DFT results

r²SCAN+rVV10 gives the reaction H2 → H* + H* (on the surface's metal atoms) on Mo(110), with half a layer of O in threefold hollows (2×1) (1.12 nm² cell) (remark: this method missed its lab check on barriers) a barrier height measured from the adsorbed state of 0.01 eV and a transition-state energy relative to the separated reactants of -0.10 eV.

LAK gives hexagonal YRh3B2 (yttrium rhodium boride) in P6/mmm, #191 (r2SCAN structure) a G/A (ballistic) across (0001) of 0.978 ×10¹⁵ S/m², a G/A (ballistic) across (10-10) of 0.335 ×10¹⁵ S/m², a G/A (ballistic) across (11-20) of 0.339 ×10¹⁵ S/m² and a G/A (ballistic) across (10-11) of 0.836 ×10¹⁵ S/m².